First-principles data

Cu6TaNbSe8 (F-43m); DD-RSH-CAM with spin-orbit coupling; calculated band-gap energy: 2.7 eV